[MACE-MPA-0 (machine-learned potential)] Mg2PbSnTe4 (Pmm2): formation energy = -0.58 eV per atom
[r²SCAN-L] NiIn2 (Fm-3m): density of states within about 0.2 eV of the Fermi level = 0.462 states/eV per atom, mean Fermi velocity = 9.456 10⁵ m/s